Task: estimate the r2SCAN+U+rVV10 result for F2 Fe1 O2 (P-1).
Answer: effective electron mass in the b direction 4.7 mₑ

Q: What does r2SCAN+rVV10 give for F6 Fe1 O2 (P-1)?
A: The electron effective mass me* at 5° to [1−11] is 46 mₑ.

Task: estimate the r2SCAN+U+rVV10 result for Br2 I1 Mn1 Na1 (P21/m).
Answer: effective electron mass in the b direction 0.61 mₑ

Q: What does r2SCAN+U+rVV10 give for Br7 Fe2 Rb2 (P1)?
A: The electron effective mass me* at 3° to [101] is 37 mₑ.